[r2SCAN] a-InGaZnO4 (cooling rate 3 K/ps), O atom (bonded to 1 In, 1 Ga and 1 Zn; 2.67 Å from the defect) at interstitial H (charge +1; as a hydroxyl; nearest metals Zn at 2.5 Å, Zn at 2.6 Å, In at 2.7 Å, Zn at 2.9 Å and Zn at 3.0 Å) (remark: such values missed their lab check; a learned potential made the glass): ¹⁷O C_Q = 5.13 MHz, EFG asymmetry parameter η = 0.31